Simulation summary

According to r2SCAN-D4//ωB97X-D3(BJ), the gas-phase dissociative ionization e⁻ + GeEtCl2 → GeEtCl⁺ + Cl + 2 e⁻ (remark: not checked against measurements) has a thermodynamic energy threshold E_thr at 0 K of 11.18 eV. At the r2SCAN-D4//ωB97X-D3(BJ) level, the electron-induced loss of a singly charged bromine cation from gas-phase PClBr₂ leaving neutral PClBr and 2 free electrons (remark: not checked against measurements) shows a thermodynamic energy threshold E_thr at 0 K of 14.41 eV. According to PBE0-D3(BJ)//ωB97X-D3(BJ), the gas-phase dissociative ionization e⁻ + BH(NHMe)2 → BH(NHMe)⁺ + NHMe + 2 e⁻ (remark: not checked against measurements) has a thermodynamic energy threshold E_thr at 0 K of 11.85 eV. At the B2GP-PLYP-D3(BJ)//ωB97X-D3(BJ) level, the Zr⁺ + I⁻ ion-pair channel in gas-phase electron–ZrI collisions (remark: not checked against measurements; a ground state's spin is unsure; an atom's spin-orbit lowering may be too small) shows a thermodynamic energy threshold E_thr at 0 K of 6.93 eV. According to r2SCAN-D4//ωB97X-D3(BJ), the gas-phase ion-pair formation e⁻ + W(CO)4(NCMe) → W(CO)3(NCMe)⁻ + CO⁺ + e⁻ (NCMe: acetonitrile) (remark: not checked against measurements) has a thermodynamic energy threshold E_thr at 0 K of 14.09 eV. According to PBE0-D3(BJ)//ωB97X-D3(BJ), the gas-phase dissociative electron attachment e⁻ + SbHCl2 → SbCl2⁻ + H (remark: not checked against measurements; a ground state's spin is unsure) has a thermodynamic energy threshold E_thr at 0 K of 0.71 eV. According to B2GP-PLYP-D3(BJ)//ωB97X-D3(BJ), the gas-phase dissociative ionization e⁻ + MoCp2Br2 → MoCp2Br + Br⁺ + 2 e⁻ (remark: not checked against measurements) has a thermodynamic energy threshold E_thr at 0 K of 14.29 eV. At the PBE0-D3(BJ)//ωB97X-D3(BJ) level, the gas-phase dissociative ionization e⁻ + RhMe(CO)3 → RhMe(CO)2⁺ + CO + 2 e⁻ (remark: not checked against measurements) shows a thermodynamic energy threshold E_thr at 0 K of 9.43 eV. At the r2SCAN-D4//ωB97X-D3(BJ) level, the gas-phase DEA reaction CF₃CHO + e⁻ → CF₂CHO + F⁻ (parent molecule: trifluoroacetaldehyde) (remark: not checked against measurements) shows a thermodynamic energy threshold E_thr at 0 K of 1.30 eV. At the r2SCAN-D4//ωB97X-D3(BJ) level, the electron-induced loss of a singly charged bromine cation from gas-phase RuCl₃Br leaving neutral RuCl₃ and 2 free electrons (remark: not checked against measurements; a ground state's spin is unsure) shows a thermodynamic energy threshold E_thr at 0 K of 13.97 eV. According to PBE0-D3(BJ)//ωB97X-D3(BJ), the electron-induced loss of a singly charged fluorine cation from gas-phase AlFCl leaving neutral AlCl and 2 free electrons (remark: not checked against measurements) has a thermodynamic energy threshold E_thr at 0 K of 22.03 eV. At the ωB97M-V//ωB97X-D3(BJ) level, the gas-phase dissociative ionization e⁻ + HfCl3(OSiMe3) → HfCl3⁺ + OSiMe3 + 2 e⁻ (remark: not checked against measurements) shows a thermodynamic energy threshold E_thr at 0 K of 13.96 eV. According to ωB97M-V//ωB97X-D3(BJ), O atom elimination from CrOBr upon gas-phase electron capture to leave the CrBr⁻ anion (remark: not checked against measurements; unsure, as CCSD(T) disagrees; a ground state's spin is unsure) has a thermodynamic energy threshold E_thr at 0 K of 3.43 eV. According to CCSD(T)//ωB97X-D3(BJ), the gas-phase DEA channel GeH₃(CF₃) + e⁻ → GeH₃ + CF₃⁻ (remark: not checked against measurements) has a thermodynamic energy threshold E_thr at 0 K of 1.54 eV. At the B2GP-PLYP-D3(BJ)//ωB97X-D3(BJ) level, the reaction CH₂CN(g) + e⁻ → CN⁺(g) + CH₂(g) + 2e⁻ (parent molecule: cyanomethyl radical) (remark: not checked against measurements) shows a thermodynamic energy threshold E_thr at 0 K of 20.01 eV. At the ωB97M-V//ωB97X-D3(BJ) level, the gas-phase dissociative electron attachment e⁻ + SiMeBr → SiMe⁻ + Br (remark: not checked against measurements) shows a thermodynamic energy threshold E_thr at 0 K of 3.16 eV. According to ωB97M-V//ωB97X-D3(BJ), the gas-phase dissociative ionization e⁻ + NEt3 → NEt2⁺ (rearranged) + C2H5 + 2 e⁻ (parent molecule: triethylamine) has a thermodynamic energy threshold E_thr at 0 K of 8.22 eV. According to ωB97M-V//ωB97X-D3(BJ), the gas-phase ion-pair formation e⁻ + IrCp(CO)(PH3) → Ir(CO)(PH3)⁺ + Cp⁻ + e⁻ (remark: not checked against measurements) has a thermodynamic energy threshold E_thr at 0 K of 9.73 eV. At the ωB97M-V//ωB97X-D3(BJ) level, the gas-phase dissociative electron attachment e⁻ + ZnEt(NHMe) → ZnEt + NHMe⁻ (remark: not checked against measurements) shows a thermodynamic energy threshold E_thr at 0 K of 2.79 eV. According to ωB97M-V//ωB97X-D3(BJ), electron-impact cracking of GaI₃ gas to GaI₂⁺ + I + 2e⁻ (remark: not checked against measurements) has a thermodynamic energy threshold E_thr at 0 K of 10.10 eV. According to B2GP-PLYP-D3(BJ)//ωB97X-D3(BJ), the gas-phase dissociative ionization e⁻ + GeMe(NMe2) → GeMe⁺ + NMe2 + 2 e⁻ (remark: not checked against measurements) has a thermodynamic energy threshold E_thr at 0 K of 10.31 eV. According to CCSD(T)//ωB97X-D3(BJ), the reaction Si(SH)₃(g) + e⁻ → Si(SH)₂⁻(g) + SH(g) (remark: not checked against measurements) has a thermodynamic energy threshold E_thr at 0 K of 1.15 eV. At the r2SCAN-D4//ωB97X-D3(BJ) level, the gas-phase dissociative electron attachment e⁻ + GeCl(OEt) → GeCl⁻ + OEt (remark: not checked against measurements; a structure keeps a stray imaginary mode) shows a thermodynamic energy threshold E_thr at 0 K of 2.36 eV. At the PBE0-D3(BJ)//ωB97X-D3(BJ) level, the gas-phase dissociative ionization e⁻ + Rh(CO)(PMe3) → Rh(PMe3) + CO⁺ + 2 e⁻ (remark: not checked against measurements) shows a thermodynamic energy threshold E_thr at 0 K of 15.88 eV.